DFT results

RuAuF6 (P-31c) by SevenNet-0 (machine-learned potential) => elastic constant C11 29.37 GPa, elastic constant C12 18.56 GPa, elastic constant C13 17.56 GPa, elastic constant C33 30.50 GPa, elastic constant C44 -0.51 GPa
Na2Zn2SbAs (P-4m2) by SevenNet-l3i5 (machine-learned potential) => elastic constant C11 40.93 GPa, elastic constant C12 28.27 GPa, elastic constant C13 16.73 GPa, elastic constant C33 52.51 GPa, elastic constant C44 -5.06 GPa
ScPtCuTl (F-43m) by PET-OMat-S (machine-learned potential) => elastic constant C11 106.8 GPa, elastic constant C12 109.8 GPa, elastic constant C44 48.69 GPa
AgCSe3 (R-3c) by MACE-MPA-0 (machine-learned potential) (remark: doubtful: it relaxed to a cell whose proportions differ from the given one's by over 8%) => elastic constant C11 40.07 GPa, elastic constant C12 35.67 GPa, elastic constant C13 24.66 GPa, elastic constant C33 32.84 GPa, elastic constant C44 3.22 GPa
CaSn2Bi2 (P6_3/mmc) by hybrid DFT (HSE06) (remark: doubtful: the cell is unstable against strain in DFT) => elastic constant C11 48.09 GPa, elastic constant C12 19.62 GPa, elastic constant C13 15.65 GPa, elastic constant C33 24.68 GPa, elastic constant C44 -6.81 GPa
UCu2Si2 (P4/nmm) by MACE-MPA-0 (machine-learned potential) => elastic constant C11 193.4 GPa, elastic constant C12 80.34 GPa, elastic constant C13 107.9 GPa, elastic constant C33 160.6 GPa, elastic constant C44 -8.09 GPa
Sc3Ni2Cd (P4/mmm) by DFT (r2SCAN) (remark: doubtful) => elastic constant C11 133.9 GPa, elastic constant C12 78.15 GPa
ZnPd2In (Fm-3m) by SevenNet-l3i5 (machine-learned potential) => elastic constant C11 110.8 GPa, elastic constant C12 131.2 GPa, elastic constant C44 16.88 GPa
YMnCuAs2 (I-4m2) by SevenNet-0 (machine-learned potential) (remark: not the ground state) => elastic constant C11 88.25 GPa, elastic constant C12 65.19 GPa, elastic constant C13 46.58 GPa, elastic constant C33 73.38 GPa, elastic constant C44 -18.92 GPa
MgSbAlTe4 (I-4) by DFT (r2SCAN) (remark: doubtful: the cell is unstable against strain in DFT) => elastic constant C11 35.48 GPa, elastic constant C12 23.61 GPa, elastic constant C13 16.59 GPa, elastic constant C33 28.60 GPa, elastic constant C44 -8.86 GPa
TaLi5Zn4 (P4/mmm) by MACE-MPA-0 (machine-learned potential) => elastic constant C11 88.80 GPa, elastic constant C12 28.36 GPa, elastic constant C13 29.71 GPa, elastic constant C33 42.53 GPa, elastic constant C44 33.56 GPa
PbHgS2 (I-42d) by PET-MAD-S 1.6 (machine-learned potential) => elastic constant C11 100.3 GPa, elastic constant C12 60.29 GPa, elastic constant C13 33.54 GPa, elastic constant C33 25.03 GPa, elastic constant C44 6.26 GPa
Mo6AlSi (P4/mmm) by DFT (PBEsol) (remark: doubtful: the cell is unstable against strain in DFT) => elastic constant C11 211.8 GPa, elastic constant C12 284.1 GPa, elastic constant C13 221.8 GPa, elastic constant C33 274.6 GPa, elastic constant C44 60.65 GPa
Tl2MgH4 (I4/mmm) by AM05 (remark: doubtful: the cell is unstable against strain in DFT) => elastic constant C11 46.81 GPa, elastic constant C12 12.26 GPa, elastic constant C13 6.56 GPa, elastic constant C33 34.90 GPa, elastic constant C44 -15.81 GPa
LiSe (P6_3/mmc) by PBEsol+D3(BJ) => elastic constant C11 48.74 GPa, elastic constant C12 51.15 GPa, elastic constant C13 13.33 GPa, elastic constant C33 119.5 GPa, elastic constant C44 15.76 GPa
YGa3 (I4/mmm) by DFT (r2SCAN) (remark: doubtful: the cell is unstable against strain in DFT) => elastic constant C11 125.5 GPa, elastic constant C12 41.18 GPa, elastic constant C13 57.25 GPa, elastic constant C33 133.1 GPa, elastic constant C44 57.11 GPa
BaCdPCl (R3m), on the lattice of BaSrPCl by DFT (PBEsol) => elastic constant C11 61.65 GPa, elastic constant C12 12.29 GPa, elastic constant C13 0.15 GPa, elastic constant C33 1.17 GPa, elastic constant C44 0.19 GPa
Ga4AlPN6 (R3), on the lattice of Ga4AlBN6 by DFT (PBEsol) => elastic constant C11 347.7 GPa, elastic constant C12 172.2 GPa, elastic constant C13 188.6 GPa, elastic constant C33 453.1 GPa, elastic constant C44 -59.52 GPa
InBr2I (P6_3/mmc), on the lattice of TlBr2I by DFT (PBEsol) => elastic constant C11 9.25 GPa, elastic constant C12 7.96 GPa, elastic constant C13 12.58 GPa, elastic constant C33 24.79 GPa, elastic constant C44 -0.78 GPa
barium sulphide (BaS) (P6_3mc) by PET-OMat-S (machine-learned potential) (remark: doubtful: the cell is unstable against strain in DFT) => elastic constant C11 36.25 GPa, elastic constant C12 48.28 GPa, elastic constant C13 8.03 GPa, elastic constant C33 35.53 GPa, elastic constant C44 9.97 GPa
CsCl-type CoSi (Pm-3m) by DFT (PBEsol) (remark: doubtful: the cell is unstable against strain in DFT) => elastic constant C11 196.5 GPa, elastic constant C12 243.3 GPa, elastic constant C44 80.03 GPa
MgIr2Ga2 (P4/mbm) by DFT (PBEsol) (remark: doubtful: the cell is unstable against strain in DFT) => elastic constant C11 161.3 GPa, elastic constant C12 256.9 GPa, elastic constant C13 110.6 GPa, elastic constant C33 397.6 GPa, elastic constant C44 84.18 GPa
VNi (Pm-3m) by PET-OMat-S (machine-learned potential) (remark: doubtful: the cell is unstable against strain in DFT) => elastic constant C11 156.4 GPa, elastic constant C12 193.6 GPa, elastic constant C44 67.00 GPa
AgScSeTe (R3m) by PET-OMat-S+D3(BJ) (machine-learned potential) => elastic constant C11 86.78 GPa, elastic constant C12 55.86 GPa, elastic constant C13 38.20 GPa, elastic constant C33 72.83 GPa, elastic constant C44 20.45 GPa
beta-hafnium by DFT (r2SCAN) (remark: doubtful: the cell is unstable against strain in DFT) => elastic constant C11 63.06 GPa, elastic constant C12 120.5 GPa, elastic constant C44 55.89 GPa
VNb7 (P4/mmm) by PET-OMat-S (machine-learned potential) => elastic constant C11 172.5 GPa, elastic constant C12 186.4 GPa, elastic constant C13 144.9 GPa, elastic constant C33 216.1 GPa, elastic constant C44 -7.27 GPa
MgCdY6Si4 (P4/mmm) by DFT (PBEsol) (remark: doubtful: the cell is unstable against strain in DFT) => elastic constant C11 38.09 GPa, elastic constant C12 117.2 GPa, elastic constant C13 55.06 GPa, elastic constant C33 84.64 GPa, elastic constant C44 -10.47 GPa
As2O2Te (I4/mmm) by SevenNet-0 (machine-learned potential) (remark: doubtful: it relaxed to a cell whose proportions differ from the given one's by over 8%) => elastic constant C11 120.0 GPa, elastic constant C12 116.9 GPa, elastic constant C13 25.81 GPa, elastic constant C33 47.18 GPa, elastic constant C44 -28.79 GPa
Sc3Ag3CrSe8 (R-3m) by PET-OMat-S (machine-learned potential) => elastic constant C11 87.23 GPa, elastic constant C12 38.31 GPa, elastic constant C13 43.17 GPa, elastic constant C33 65.01 GPa, elastic constant C44 -3.97 GPa
VAu2 (P6/mmm), on the lattice of NbAu2 by MACE-MPA-0 (machine-learned potential) => elastic constant C11 123.7 GPa, elastic constant C12 135.2 GPa, elastic constant C13 26.06 GPa, elastic constant C33 179.9 GPa, elastic constant C44 3.97 GPa
strontium hexafluoroplumbate (SrPbF6) (R-3), on the lattice of BaPbF6 by DFT (PBEsol) => elastic constant C11 23.54 GPa, elastic constant C12 43.21 GPa, elastic constant C13 12.93 GPa, elastic constant C33 62.07 GPa, elastic constant C44 -0.44 GPa
NbPt (Pm-3m) by WC (remark: doubtful: the cell is unstable against strain in DFT) => elastic constant C11 100.7 GPa, elastic constant C12 309.5 GPa, elastic constant C44 43.60 GPa